CF4-adsorbed hydroxylated m-ZrO2 (-111) surface, 4.5 bridging OH groups/nm², molecularly adsorbed at 0.75 per nm² by r2SCAN+rVV10 => E_def,surf 0.00 eV, E(adsorbate in adsorbed geometry) − E(relaxed free adsorbate) 0.01 eV, interaction energy between the distorted adsorbate and distorted surface -0.39 eV, Ec^nl contribution to E_ads -0.22 eV, ΔZPVE upon adsorption 0.02 eV, maximum harmonic frequency of the adsorbate 1269 cm^-1
α-cristobalite SiO2(101) with 4.9 single silanols per nm², reaction O-WF5* + Si2H6 → O-WHF4* + SiH2(SiH3)F (ligand swap with a co-reactant; following O-H* + WF6 → O-WF5* + HF; the grafted W is bonded to one O of the surface), 1.63 nm² cell by transition-state theory on rev-vdW-DF2//r2SCAN+rVV10 (remark: not checked against measurements) => log10 of the rate constant in s⁻¹ from the adsorbed state at 300 °C 1.9, log10 of the rate constant in s⁻¹ from the adsorbed state at 400 °C 3.3
OH-terminated amorphous Al2O3 (7.2 OH nm⁻²), reaction O-H* + MoOCl4 → O-MoOCl3* + HCl at a full inhibitor layer of aniline (bound by aniline + OH* → C6H6N* + H2O; 4.5 per nm²), less one molecule per cell,, lateral cell area 1.11 nm², under 10 Pa of gas by transition-state theory on optB88-vdW//r2SCAN+rVV10 (remark: not checked against measurements; from a constrained structure, not a true saddle; one patch of a glass that a learned potential made; the slab has a lower form; the true top may be higher; with estimated vibrations) => log10 of the forward rate constant from the adsorbed state (s⁻¹) at 400 °C -0.7
bare GaN(10-10), surface N atom (bonded to H and 3 Ga; level with the adsorbate-free surface's top heavy atom) beside reacted EtSH (split into C2H5S (on Ga) and H (on N)), coverage 1.01 per nm² by r2SCAN ΔSCF on r2SCAN+rVV10 geometries (remark: its lab check passed, but had no case like this; other products may be lower) => N 1s core-level binding energy (CLBE, from the surface's pre-adsorption vacuum level, aligned to one measured peak) 402.53 eV, N 1s binding energy shift relative to the substrate peak 0.74 eV, initial-state part of BE(N 1s) − BE(substrate N 1s) 0.05 eV, final-state relaxation term in BE(N 1s) − BE(substrate N 1s) 0.69 eV
oxygen vacancy (V_O) in amorphous indium gallium zinc oxide with In:Ga:Zn = 1:3:2, 168-atom supercell, sample 2, EF at the CBM, referenced to ½O2 by DD-PBE0 (remark: a learned potential made the glass; not checked against measurements; corrected for the glass's own relaxation) => E_form (q = +2, most stable site) 3.55 eV
Ti-N bond breaking at the oxidized surface of titanium nitride (modeled by the cluster TiF3-NH2) by an aqueous F⁻ etchant, 3 additional explicit water molecules, 1 M etchant, pathway in which the metal first binds the incoming group by ωB97M-V/SMD//B3LYP-D4 (remark: this method missed its lab check; includes the metal's uptake of water; the metal may hold too few waters) => free energy of the pre-reaction complex with respect to the isolated reactants at 25 °C -83.8 kJ/mol, Gibbs free energy of the first transition state (Ti-F bond formation) relative to the separated reactants at 25 °C -59.1 kJ/mol, G_rel of the intermediate after coordination of a new non-water ligand to the metal and before bond cleavage (25 °C, reference: separated reactants) -128.2 kJ/mol, Gibbs free energy of TS2 (Ti–N bond cleavage) relative to the separated reactants at 25 °C -86.7 kJ/mol, Gibbs free energy change from the separated reactants to the product complex at 25 °C -121.7 kJ/mol
monoclinic (P21/c) HfO2 with Sr on 3.12% of the cation sites and compensating vacancies on 1.56% of the O sites, clamped to the polar phase's (001) plane at 0% biaxial strain, in its own lowest orientation, one quasi-random Hf31SrO63 cell by GGA-PBEsol (remark: not checked against measurements) => ΔE relative to the polar Pca2_1 film -40.9 meV per formula unit
reaction Cu(acac)2* → Cu(acac)* + acac* on Al-terminated θ-CuAl2(001), acac: acetylacetonate by RPBE//rev-vdW-DF2 (remark: this method puts whole depositions too far uphill; a bond is so stretched that an adsorbate may be little more than its pieces; the surface itself rearranges) => ΔE of reaction with adsorbates at infinite separation -1.47 eV
AlCpI2 adsorbed on Al/Co-terminated CoAl(110) by detailed balance with unit sticking on rev-vdW-DF2 (remark: this method missed its lab check on binding energies; a bond is so stretched that an adsorbate may be little more than its pieces; close to its periodic image, so may depend on the cell's size) => common logarithm of the desorption rate coefficient k_des in s⁻¹ at 200 °C -24.9, common logarithm of the desorption rate coefficient k_des in s⁻¹ at 300 °C -17.1, common logarithm of the desorption rate coefficient k_des in s⁻¹ at 400 °C -11.7
bare Ru(0001) surface, reaction Ru(dmbd)(CO)3 → Ru(dmbd)(CO)2* + CO* (Ru(dmbd)(CO)3 = tricarbonyl(2,3-dimethylbutadiene)ruthenium) at a full inhibitor layer of bis(dimethylamino)dimethylsilane (bound by SiMe2(NMe2)2 → SiC6H17N2* + ½ H2; 1.9 per nm²), less one molecule per cell,, cell footprint 1.57 nm² by r2SCAN+rVV10 => shorter reacting Ru–C bond distance at the saddle point 2.00 Å, longer of the two reacting Ru-C distances at the TS 2.75 Å, distance between the two reacting ruthenium atoms at the transition state 2.81 Å
4H-SiC(0001) with single-bilayer steps and hydrogen passivation everywhere but the reaction site, reaction C2H4(g) → C2H4* (addition to dangling bonds; one C atom bonds to each site) at an atom of a step's edge and the lower terrace's nearest (bare C and bare Si), cell cross-section 2.62 nm² parallel to the surface by RPBE//r2SCAN+rVV10 (remark: r2SCAN+rVV10 missed its lab check on barriers) => transition-state energy relative to the adsorbed state 0.38 eV, ETS relative to separated reactants 0.47 eV, activation energy of the reverse reaction 3.32 eV, overall activation energy, largest rise from any state to a later one 0.47 eV
the aqueous cleavage of the Ge-H bond of GeH(GeH3)2-H (a cluster model of germanium) by HF2⁻, 6 further explicit waters, etchant at 1 mol/L, direct path with no adduct by LC-ωPBE-D3(BJ)/SMD//B3LYP-D4 (remark: this method missed its lab check; the change with temperature is unreliable; ωB97M-V's barriers for Ge and SiGe are far above those from measured etch rates) => common logarithm of the transition-state theory (TST) rate per bond per second in 1 molar etchant at 80 °C -8.7
a free-standing (110) film of 16 cation layers cut from polar orthorhombic (Pca21) Hf0.5Zr0.5O2, polar axis c, Hf and Zr in alternate planes, bare by one-shot HSE06 on r2SCAN+rVV10 orbitals and geometries (remark: not checked against measurements; the k-mesh can miss a band edge) => mean electron affinity χ of the two faces, referenced to the bulk conduction band minimum 1.08 eV
O at an interstitial site in amorphous In-Ga-Zn oxide (In:Ga:Zn = 3:2:1 at. ratio), at a site where it rests at charge 0 as a peroxide ion, with O bonded to Ga at 1.91 Å, In at 2.16 Å, and O bonded to Zn at 1.98 Å, Ga at 2.01 Å by HSE (remark: a learned potential made the glass; not checked against measurements, and a related check on crystals missed; a single hole may be bound too weakly; one site in one model) => acceptor level (-/0) below Ec 0.36 eV, double acceptor level (2-/-) below Ec 1.39 eV, acceptor level (-/0) above Ev 2.11 eV, double acceptor level (2-/-) above Ev 1.07 eV
bare TiN(100) surface, reaction RuCp2 → C10H9Ru* + H* (by C-H scission, on the surface's metal atoms; RuCp2 = bis(cyclopentadienyl)ruthenium) at a full inhibitor layer of bis(dimethylamino)dimethylsilane (bound by SiMe2(NMe2)2 → SiC4H12N* + C2H6N*; 1.1 per nm²), less one molecule per cell,, lateral cell area 1.78 nm², under 10 Pa of gas by transition-state theory on r2SCAN+rVV10 (remark: not checked against measurements; an unconfirmed saddle; other bonds change too; with estimated vibrations) => log10 of the rate constant of the reverse reaction in s⁻¹ at 250 °C 9.4
CNH2* → CNH* + H* on the Si-terminated NiSi2(111) surface by harmonic transition-state theory on RPBE//rev-vdW-DF2 => log₁₀ of the forward rate constant kf (s⁻¹) at 200 °C 4.6, log₁₀ of the forward rate constant kf (s⁻¹) at 300 °C 6.0, log₁₀ of the forward rate constant kf (s⁻¹) at 400 °C 7.0, log10 kb (s⁻¹ per site, unit coverages) at 300 °C 4.9
gas-phase dissociative electron attachment e⁻ + GeCl3(Me-amd) → GeCl2(Me-amd) + Cl⁻, Me-amd: N,N'-dimethylacetamidinato by PBE0-D3(BJ)//ωB97X-D3(BJ) (remark: not checked against measurements) => minimum energy thermochemically required for the reaction at 0 K 0.18 eV
gaseous TiCpMe, name: (cyclopentadienyl)(methyl)titanium by ωB97M-V//ωB97X-D3(BJ) => ΔE_relax (cation, neutral geometry → cation geometry) -0.13 eV
rearranged form of amorphous Si3N4 with F and NH, after replacing 0.9 N per nm² by 3 F each, reaction N(surface) + 3 HF(g) → 3 F(surface) + NH3(g), simulation cell with a 1.16 nm² cross-section parallel to the surface by HSE06//r2SCAN+rVV10 (remark: not checked against measurements; its edge-sharing tetrahedra may be unusually reactive; one patch of a glass that a learned potential made) => average ΔE of reaction over the coverage range from zero to the present coverage -4.23 eV
reaction RhCp(CO)2(g) + 19/4 H2O2(g) → Rh(s) + 3/4 CpH(g) + 13/4 CO2(g) + 5 H2O(g) by r2SCAN+rVV10//rev-vdW-DF2 (remark: this method missed its lab check, putting depositions too far uphill) => reaction energy without zero-point or thermal corrections -16.06 eV, free energy change of the reaction at 200 °C, 1 bar of each gas -18.04 eV, free energy change of the reaction at 300 °C, 1 bar of each gas -18.44 eV, free energy change of the reaction at 400 °C, 1 bar of each gas -18.82 eV
oxygen vacancy (V_O) in amorphous indium gallium zinc oxide with In:Ga:Zn = 3:1:2, structure 5, 168 atoms per cell by HSE06 (relaxed in HSE06) (remark: a learned potential made the glass; not checked against measurements; the RPA puts such levels lower in energy) => +2/0 transition level depth below the conduction band edge, from the global-minimum site of each charge state -0.24 eV
Si(111), with one CH3 on each top Si atom, etch step (*Si)3Si(CH3) + H2O(g) → (*Si)3Si(OH) + CH4(g) (H2O replacing CH3), simulation cell with a 1.15 nm² cross-section parallel to the surface by RPBE//r2SCAN+rVV10 (remark: r2SCAN+rVV10 missed its lab check on barriers) => ΔE‡ relative to the adsorbed state 3.22 eV, transition state energy with respect to the separated reactants 3.27 eV, reverse barrier height referenced to the adsorbed products 4.25 eV, largest cumulative energy rise from any state to a later one on the reaction and desorption pathway 3.27 eV
aqueous reaction Si(CH3)(OCH3)2(CH2OC(O)(C(CH3)(=CH2))) + H2O → Si(OH)(CH3)(OCH3)(CH2OC(O)(C(CH3)(=CH2))) + CH3OH, undissociated species, c = 1 mol/L, pure H2O as implicit solvent only by ωB97M-V/C-PCM//B3LYP-D4 (remark: checked against only a few measurements) => ΔrG(25 °C) -12.4 kJ/mol
gas-phase electron-impact dissociative ionization TaCl5(AsH3) + e⁻ → AsH3⁺ + TaCl5 + 2e⁻ by r2SCAN-D4//ωB97X-D3(BJ) (remark: not checked against measurements) => minimum energy thermochemically required for the reaction at 0 K 10.14 eV
H2PO4⁻ anion in water, singlet, protonated at phosphoryl O ×2; ligand, in any protonation state: phosphate by ωB97M-V/SMD//B3LYP-D4 with no outer waters => partial charge on the most negative donor atom from intrinsic atomic orbital analysis -1.15 e, IAO charge on the most positive H 0.425 e
a-In-Zn-O (cation ratio In:Zn = 1:1), O atom (bonded to 4 In; 3.04 Å from the defect) at an O vacancy (charge +2; the missing O was bonded to 3 In and 2 Zn; nearest metals In at 2.0 Å, In at 2.4 Å, Zn at 2.5 Å, Zn at 2.7 Å and In at 2.7 Å) by HSE06 on r2SCAN geometries (remark: such values missed their lab check; a learned potential made the glass) => ¹⁷O C_Q 1.90 MHz
the fifth intermediate in the aqueous oxidation of the In-P bond of In(OH)2(H2O)-PH2 (a cluster model of InP) by H2O2, 3 further explicit waters, etchant at 1 mol/L, multistep oxidation; at this point: with the bond whole and a new group other than water on the metal after the oxidant has split by ωB97M-V/SMD//B3LYP-D4 => Wiberg bond order between the central In and the leaving P 0.58, IAO-derived charge of the indium center 1.44 e, IAO atomic charge on the departing P atom 0.77 e
amorphous In-Zn oxide (In:Zn = 1:3), O atom (of a hydroxyl; neighbours Zn at 1.94 Å (which has 4 O), Zn at 2.07 Å (4 O), In at 2.38 Å (6 O); H at 0.973 Å; 0.97 Å from the defect) at interstitial H (charge -1; as a hydroxyl; nearest metals In at 2.4 Å, Zn at 2.5 Å, Zn at 2.6 Å, Zn at 2.8 Å and Zn at 2.9 Å) by r2SCAN ΔSCF (remark: a learned potential made the glass; it may ionize in a larger cell; metals trap two of the electrons, and in HSE06 such forms are almost never as stable as charge +1; includes a lasting rearrangement of the glass; without the cell's charged background, about 0.2 eV higher per unit of positive charge) => O 1s XPS binding energy shift vs. the mean over O atoms in the defect-free film 1.32 eV
silyl-transfer reaction Hf(CH3O)4 + SiH4 → Hf(CH3O)3(SiH3) + CH3OH in the gas phase by r2SCAN-D4//ωB97X-D3(BJ) (remark: not checked against measurements) => ΔrH(298 K) 158.1 kJ/mol
elementary step CH3NC(CH3)NCH2* → CH3NC(CH3)NCH* + H* at the Al/Rh-terminated (110) surface of RhAl by RPBE//rev-vdW-DF2 (remark: not checked against measurements) => ΔE of reaction with adsorbates at infinite separation 0.15 eV
thermal ALD of Mo on Mo(321) from Mo(N(CH3)2)4, then Al(CH3)3, doses: 10 Pa for 2 s then 100 Pa for 10 s, with 5 s purges by a mean-field microkinetic model on rev-vdW-DF2 (worse than guessing on published processes) (remark: this model missed its lab check; every site acts as a step edge in the model; the model has no sink for the precursor's carbon, so any that stays limits growth; saturation is unsure, as dense layers rebuild the surface; no growth of Mo, with solid C favoured; that may be false, as this functional puts deposition too far uphill; not yet steady) => net Mo growth per cycle at 100 °C 0.00 atoms/nm²
B3-type GaN:Hf with cation-site occupancies of 12.5% Hf and 4.17% compensating vacancies, no applied stress, one SQS realization with cell contents Ga40Hf6N48 by HSE06 on r2SCAN+rVV10 geometries (remark: this method missed its lab check) => theoretical bandgap (counting any defect levels) 2.55 eV